Calculated properties

r2SCAN+rVV10 predicts that anatase TiO₂(001) with 5.5 HF per nm² adsorbed on the clean surface (1.28 nm² supercell) (remark: a rebuilt layer, which a real surface needn't reach; from a provisional projection; the starting surface has a lower form) has an avg. ICOHP (O–Ti back bonds, intact), before modification, surface O binding 2 added H of -5.30 eV and a back-bond strength as mean ICOHP after modification, intact O–Ti bonds of surface O bonded to 2 added H of -2.79 eV.